compound	system	theory	remark	result
the gas-phase dissociative ionization e⁻ + TiCl2(OEt) → TiCl(OEt) + Cl⁺ + 2 e⁻	-	CCSD(T)//ωB97X-D3(BJ)	not checked against measurements	thermochemical threshold energy at 0 K 17.72 eV
Al2O3/Al0.25Ga0.75N(0001) interface	N atom (bonded to 3 Ga at 1.97 to 2.02 Å and 1 Al at 2.04 Å; 2.6 Å from the defect's centre; 0.7 Å into the Al0.25Ga0.75N from the interface at the N face (000-1) of Al0.25Ga0.75N) at an O vacancy (charge +2; 1.1 Å into the amorphous Al2O3 from the interface at the N face (000-1) of Al0.25Ga0.75N) in a stack	PBEsol ΔSCF on HSE06 geometries	atoms' shifts narrowly missed their lab check; one small model of the interface; the glass has partly ordered; includes a wider rearrangement of the stack; not converged with the cell's size	core-level N 1s binding-energy shift (relative to the mean line inside the Al0.25Ga0.75N without the defect) 0.50 eV; initial-state part of the N 1s shift (relative to the mean line inside the Al0.25Ga0.75N without the defect) 0.68 eV